Computed values

At the r²SCAN level, the (001) surface of Dy10TiSi9O34 (space group Cm) (remark: may be polar) shows a surface energy of 1.50 J/m2.
At the r²SCAN level, the (10-1) surface plane of Ta2LuC3 (space group C2/m) shows a surface energy of 1.54 J/m2.
At the r²SCAN level, the (103) surface plane of Ga2Sr5Ge (space group I4/mcm) shows a surface energy of 0.58 J/m2.
According to r²SCAN, the (31-1) surface plane of AlOsRu6Ti6 (space group C2/m) has a surface energy of 3.10 J/m2.
According to r2SCAN+rVV10, the (101) surface plane of Ge3F8 (space group P21/c) has a surface energy of 0.19 J/m2.
At the r2SCAN+rVV10 level, the (001) surface plane of Co4CsGe3 (space group P4/mmm) shows a surface energy of 0.48 J/m2.
At the RPBE level, the (010) surface plane of Au21Ag12Pt2Pd (space group Pmmm) shows a surface energy of 0.73 J/m2.
According to r²SCAN, the (21-32) surface plane of Sn3La5C (space group P63/mcm) has a surface energy of 0.81 J/m2.
According to r²SCAN, the (11-20) surface of KNbO2 (space group R3m) has a surface energy of 0.90 J/m2.
According to r2SCAN+rVV10, the (001) surface of BaBe2N2 (space group I4/mcm) (remark: may be polar) has a surface energy of 1.84 J/m2.
According to r²SCAN, the (001) surface plane of BeMgC (space group P4/nmm) has a surface energy of 0.98 J/m2.
According to r2SCAN+rVV10, the (01-12) surface plane of LaSr2SbS2 (space group P-3m1) has a surface energy of 0.50 J/m2.